First-principles data

Ca3SnF2 (space group Cmcm, No. 63), Na replacing Ca (4-fold site), sublattice concentration 1/12 by DFT (LDA) => substitutional energy 1.59 eV